Simulation summary

(0001) surface of β-Si3N4 covered by 6.0 NH2 and 6.0 NH per nm², reaction N-HfCl3* + NH3 → N-HfCl2(NH2)* + HCl (co-reactant's ligand exchange; following N-H* + HfCl4 → N-HfCl3* + HCl; the grafted Hf is bonded to one N and three NH2 of the surface), 1.50 nm² simulation cell by transition-state theory on rev-vdW-DF2//r²SCAN+rVV10 (remark: r2SCAN+rVV10 missed its lab check on barriers; the products lie above the transition state) -> log10(k/s⁻¹) from the adsorbed state at 300 °C -1.0, log10(k/s⁻¹) from the adsorbed state at 400 °C 0.8
pair of neutral Mo and Te atoms in vacuum, lowest potential curve found, separated-atom asymptote set to zero by scalar-relativistic CCSD(T) (remark: not checked against measurements) -> V(r = 2.4 Å) -2.354 eV
GaN (wurtzite), Zn content 25% and Si content 25% of cation sites, fully relaxed, single Ga24Zn12Si12N48 SQS, single domain by GGA-PBEsol (remark: not checked against measurements) -> e33 0.78 C/m2, e31 -0.39 C/m2, e15 -0.28 C/m2, e31,f -0.60 C/m2
gaseous HfCl3(OtBu), name: (tert-butoxo)trichlorohafnium by binary-encounter-Bethe (BEB) theory on Hartree-Fock orbitals with an ωB97M-V threshold (remark: not checked against measurements; Hartree-Fock's electronic state may differ from DFT's) -> electron-impact ionisation rate coefficient for Maxwellian electrons at kT = 2 eV 3.4e-16 m³/s, electron-impact ionisation rate coefficient for Maxwellian electrons at kT = 3 eV 3.5e-15 m³/s, electron-impact ionisation rate coefficient for Maxwellian electrons at kT = 5 eV 2.7e-14 m³/s, electron-impact ionisation rate coefficient for Maxwellian electrons at kT = 10 eV 1.5e-13 m³/s
t-ZrO2:Ca (P42/nmc) with 3.12% Ca on the cation sublattice and 1.56% charge-compensating V_O on the O sublattice, Zr31CaO63 SQS supercell, one configuration, matched to the polar phase's (001) plane at -1% biaxial strain, own lowest-energy orientation by HSE06 on r²SCAN+rVV10 geometries (remark: not checked against measurements) -> calculated bandgap (counting any defect levels) 5.5 eV
gaseous SiCl2(OtBu), name: (tert-butoxo)dichlorosilicon by ωB97M-V//ωB97X-D3(BJ) -> energy of the relaxed cation relative to the cation at the neutral geometry -1.39 eV, energy of the relaxed anion relative to the anion at the neutral geometry -1.15 eV
bare TiN(100), reaction Hf(NEtMe)4 → Hf(NEtMe)3* + NEtMe* (Hf(NEtMe)4 = tetrakis(ethylmethylamido)hafnium), 1.16 nm² cell by optB88-vdW//r²SCAN+rVV10 (remark: not checked against measurements) -> ΔE, separated reactants → adsorbed products -2.30 eV
amorphous GeO2, reaction Ge-O + HF → Ge-F + H-O of one molecule with one Ge-O bond, mean over 3 typical bonds by rev-vdW-DF2 on r²SCAN+rVV10 geometries (remark: the same calculation in r2SCAN+rVV10 missed its lab check on reaction energies; a learned potential made the glass; at some sites the attacked bond doesn't fully break) -> product-state energy with the free molecule plus empty glass as the zero of energy (negative = more stable) -0.03 eV
Mg-for-Hf substitution in a metal-insulator-metal structure of monoclinic HfO2(010) with Mo(110) contacts and 5.6 nm⁻² of excess O, distance to the outermost electrode plane 3.2 Å, interface 1, in HfO2 (monoclinic), coordination 7 O, sheet density 9.4×10¹³ cm⁻² by r²SCAN (remark: one site in one model) -> Bader electron transfer from the defect to the electrode -0.70, shortest bond length of the Mg atom, to O 2.02 Å, Q_Bader(Mg) 1.77 e
bond scission in a free Al(SiCl3)Cl2 molecule to form AlCl2 and SiCl3 by CCSD(T)//ωB97X-D3(BJ) (remark: not checked against measurements) -> bond strength (BDE, 0 K) 3.06 eV
addition channel of the gas-phase MoO2Br2 + NH3 reaction leading to MoO(NH2)(OH)Br2 by transition-state theory with Eckart tunneling on ωB97M-V//ωB97X-D3(BJ) (remark: not checked against measurements; may be far slower at low pressure) -> log10 of the high-pressure-limit rate constant (cm³ molecule⁻¹ s⁻¹) at 100 °C -27.7, log10 of the high-pressure-limit rate constant (cm³ molecule⁻¹ s⁻¹) at 200 °C -24.8, log10 of the high-pressure-limit rate constant (cm³ molecule⁻¹ s⁻¹) at 300 °C -22.8, log10 of the high-pressure-limit rate constant (cm³ molecule⁻¹ s⁻¹) at 400 °C -21.4
fluorosilicate glass (SiOF) with 7% F (modelled as Si36F8O68), one Kr atom, at one cell's bottleneck, centred 2.34 Å from the nearest atom of the undisturbed glass, closest contact Kr to F 2.87 Å by rev-vdW-DF2 on r²SCAN+rVV10 geometries (remark: not checked against measurements; the glass is a bond-switching model) -> energy barrier for permeation from the gas phase to the highest saddle point on the most favourable path through the glass 0.64 eV, diffusion energy barrier ΔE_diff (top of the easiest pathway through the glass, with the lowest-energy site as zero) 0.91 eV
fluorinated monoclinic HfO2(001) carrying 7.6 μ-F per nm², after 5.7 HF per nm² have adsorbed, in-plane supercell area: 1.05 nm2 by r²SCAN+rVV10 (remark: a rebuilt layer, which a real surface needn't reach; the starting surface has a lower form) -> avg. Bader partial charge prior to modification, surface O binding 1 added H -1.22 e, avg. Bader partial charge, surface O carrying 1 added H, after modification -1.27 e, mean O–Hf back-bond length before modification, for back bonds that stay intact, surface O bonded to 1 of the added H 1.942 Å, final mean length of surviving O–Hf back bonds at surface O coordinated by 1 added H 2.095 Å
hydroxylated monoclinic ZrO2 (-111) facet with 4.5 μ-OH groups per nm², F atom (bonded to Zr of the surface; accepting an H bond from O) of reacted HF (split into F (on Zr) and H (on O)), adsorbate coverage of 0.75 per nm² by PBEsol ΔSCF on r²SCAN+rVV10 geometries (remark: its lab check passed, but had no case like this; other products may be lower) -> F 1s binding energy (referenced to the vacuum level of the adsorbate-free surface, calibrated to one measured line) 688.88 eV
Ni(CO)3* → Ni(CO)2* + CO* on Ni(111) by harmonic transition-state theory on optB88-vdW//rev-vdW-DF2 (remark: the same calculation in rev-vdW-DF2 missed its lab check on barriers; no saddle was found on the path; a reactant or product has no intact minimum) -> log10 of the reverse rate constant in s⁻¹ at 300 °C, per site at unit coverages 12.2
indium gallium oxide (amorphous, 1 In per 1 Ga), O atom (neighbours Ga at 1.83 Å (which has 4 O), Ga at 1.86 Å (4 O), Ga at 1.96 Å (5 O)), defect-free, melt-quenched sample 3, broadened by 1 eV, energy scale aligned to the experimental peak of ZnO by r²SCAN with a full core hole (remark: such values missed their lab check; a learned potential made the glass) -> rising-edge energy at 0.25 Mb in the O K-edge absorption spectrum 533.11 eV, centre of gravity of the oxygen K-edge X-ray absorption spectrum over 528–548 eV 538.69 eV, photon energy of the 1st of 2 absorption maxima at the oxygen K edge 535.5 eV, energy of the 2nd of 2 maxima in the oxygen K-edge X-ray absorption spectrum 543.2 eV
zinc-blende CdS [F-43m, #216], Ge_S defect, at the chemical-potential limit giving the lowest formation energy, Δμ(Ge) = 0 eV, Δμ(S) = -1.61 eV (elemental references) by r²SCAN with HSE06 band edges (remark: not checked against measurements) -> formation energy with the Fermi level at midgap 2.43 eV
H-covered Si(111) with one adatom bound to each topmost Si, etch step (*Si)Si(OH)3 + HCl(g) → *SiH + SiCl(OH)3(g) (HCl breaking the last Si-Si back bond), lateral cell size: 1.15 nm² by transition-state theory on HSE06-D3(BJ)//r²SCAN+rVV10 (remark: r2SCAN+rVV10 missed its lab check on barriers) -> log10 of the elementary-step rate per free surface site in s⁻¹ from the gas at p = 1 Torr and T = 25 °C -14.9, log10 of the elementary-step rate per free surface site in s⁻¹ from the gas at p = 1 Torr and T = 250 °C -7.8, log10 of the elementary-step rate per free surface site in s⁻¹ from the gas at p = 1 Torr and T = 600 °C -3.9, log10(k/s⁻¹) for barrier crossing from the adsorbed state at 25 °C -11.3, log10(k/s⁻¹) for barrier crossing from the adsorbed state at 250 °C -1.6, log10(k/s⁻¹) for barrier crossing from the adsorbed state at 600 °C 3.5
amorphous InGaZnO_x (In/Ga/Zn molar ratio 5/1/3), O atom (bonded to 2 In and 2 Zn; 2.63 Å from the defect) at interstitial H (charge -1; as H on metal; nearest metals Zn at 1.7 Å, In at 2.0 Å, In at 3.0 Å, Zn at 3.1 Å and In at 3.5 Å) by LAK on r²SCAN geometries (remark: such values missed their lab check; a learned potential made the glass; usually not the lowest form at this charge) -> nuclear quadrupole coupling constant C_Q of ¹⁷O -2.85 MHz
an isolated pair of neutral Cs and Ir atoms, lowest electronic state found, head-on collision, by centre-of-mass energy by scalar-relativistic PBE0 (remark: not checked against measurements) -> distance of closest approach r_0 at E = 300 eV 1.024 Å, distance of closest approach r_0 at E = 1000 eV 0.770 Å, distance of closest approach r_0 at E = 3000 eV 0.567 Å
ZnGaInO4 [P2/m, #10], V_Ga-Si_Ga associate, Ga and Zn ordered in rows, charge -2, C1 symmetry, local vibrational mode: the 2nd highest of 4 by HSE06 at r²SCAN's lattice (remark: its lab check passed, but had no case like this) -> wave number within the harmonic approximation 865 cm⁻¹
V_O in amorphous Ga-Zn-O (Ga:Zn = 5:1 at. ratio), E_F = E_CBM, μ = ½E(O2) by DD-PBE0 (remark: a learned potential made the glass; not checked against measurements) -> standard deviation among samples of the sum E_f(most stable site) + long-range E_m, charge +2 0.26 eV
self-trapped holes (a peroxide at charge +2) in amorphous In-Ga oxide (In:Ga = 1:5), on atoms within a few Å of an O site at the top of the valence band, originally bonded to Ga at 1.86 Å, In at 2.03 Å, In at 2.13 Å by r²SCAN (remark: a learned potential made the glass; not checked against measurements, and a related check on crystals missed; a single hole may be bound too weakly; one site in one model) -> (+2/+1) double donor level below the conduction band 1.46 eV, (+1/0) donor level below the conduction band 1.85 eV, (+2/+1) double donor level above the valence band 0.46 eV, (+1/0) donor level above the valence band 0.07 eV
amorphous In-Zn oxide (In:Zn = 1:1), In atom (neighbours O at 2.21, 2.27, 2.27, 2.29, 2.30, 2.33 and 2.34 Å; nearest metal Zn at 2.93 Å; 4.65 Å from the defect) at an O vacancy (charge +1; the missing O was bonded to 1 In and 3 Zn; nearest metals In at 1.7 Å, Zn at 2.2 Å, Zn at 2.4 Å, Zn at 2.9 Å and Zn at 3.3 Å) by LAK on r²SCAN geometries (remark: not checked against measurements; a learned potential made the glass; it may ionize in a larger cell; the isotropic part lacks core polarization; this form is never the stable one in HSE06) -> ¹¹⁵In Fermi contact hyperfine coupling 55.7 MHz, smallest-magnitude eigenvalue of the In-115 hyperfine matrix 54.9 MHz, A_mid(¹¹⁵In) (hyperfine principal value of intermediate magnitude) 55.0 MHz, largest-magnitude principal value of the ¹¹⁵In hyperfine tensor 57.2 MHz
gaseous MoCp(OH)⁺, quartet, cation of: (cyclopentadienyl)(hydroxo)molybdenum by ωB97X-D3(BJ) -> zero-point vibrational energy (ZPVE) 2.684 eV
an O vacancy near the interface of amorphous Al2O3 on amorphous InGaZnO4, 0.6 Å into the amorphous Al2O3 from interface 1 by HISS (remark: one site in one model; shallow levels aren't counted; a lower structure may be missing) -> thermodynamically stable charge state for all Fermi levels in the gap of amorphous InGaZnO4 2 e
Al0.75Sc0.25N (wurtzite), Ca content 2.08% and Zr content 2.08% of cation sites, zero external stress, random alloy modelled by one Al34Sc12ZrCaN48 SQS by r²SCAN+rVV10 -> clamped static relative permittivity perpendicular to the c axis 9.34, κ_33 (static, fixed strain) 12.41
amorphous In-Ga-Zn oxide (In:Ga:Zn = 10:1:1), O atom (bonded to 3 In; to 3 In and 1 Zn without the defect; 2.76 Å from the defect) at an O vacancy holding one H (charge +1; as H on metal; the missing O was bonded to 3 In; nearest metals In at 2.0 Å, In at 2.3 Å, In at 2.4 Å, In at 3.1 Å and In at 3.6 Å) by r²SCAN (remark: such values missed their lab check; a learned potential made the glass) -> nuclear quadrupole coupling constant C_Q of ¹⁷O 3.46 MHz, quadrupolar asymmetry parameter η_Q 0.09
a regular O atom near the interface of amorphous HfO2 on amorphous In3GaZn2O8, 2.8 Å into the amorphous In3GaZn2O8 from interface 2, total charge +1, reaction: O-H → H on another O, sought towards the channel's middle by r²SCAN (remark: one path at one site in one model; an end point may not be fully relaxed; the start is hardly a minimum; the products have a lower arrangement; only H's modes are counted, with one too many at the saddle; not checked against measurements) -> ZPE(TS) − ZPE(initial state), H isotope -0.089 eV, zero-point energy of the transition state minus that of the reactant state, with deuterium -0.063 eV, ΔE_ZPE,rev (H) -0.115 eV, change in reverse barrier height due to zero-point energy, D case -0.081 eV, ΔE_ZPE (reaction, H) 0.026 eV, zero-point energy contribution to ΔE of reaction, with deuterium 0.018 eV
cyclo[CH2CH2CH2CHCH2CH2CHCH]* → cod* + H* on Ir(211), cod: 1,5-cyclooctadiene by harmonic transition-state theory on r²SCAN+rVV10//rev-vdW-DF2 (remark: the same calculation in rev-vdW-DF2 missed its lab check on barriers) -> log10 k_f(200 °C) in s⁻¹ 11.6, log10 k_f(300 °C) in s⁻¹ 11.8, log10 k_f(400 °C) in s⁻¹ 12.0, log10 of the reverse rate constant in s⁻¹ at 300 °C, per site at unit coverages 3.9
gas-phase reaction CuCl(CNMe) → CuCl + CNMe, CNMe: methyl isocyanide by a collision-limit estimate on ωB97M(2)//PBE0-D3(BJ) (remark: not checked against measurements) -> log10 k_∞ (s⁻¹), upper bound, 200 °C -9.0, log10 k_∞ (s⁻¹), upper bound, 300 °C -4.3, log10 k_∞ (s⁻¹), upper bound, 400 °C -1.1
LiRhGa2 [Fm-3m] by PBEsol + Boltzmann transport with electron-phonon scattering (remark: the same calculation in r2SCAN missed its lab check on Hall coefficients for a constant mean free path) -> 295 K ordinary Hall coeff. (low field, − for electrons, + for holes) 0.824 ×10⁻¹⁰ m³/C, Hall mobility limited by electron-phonon scattering at T = 295 K 5.1 cm2/V·s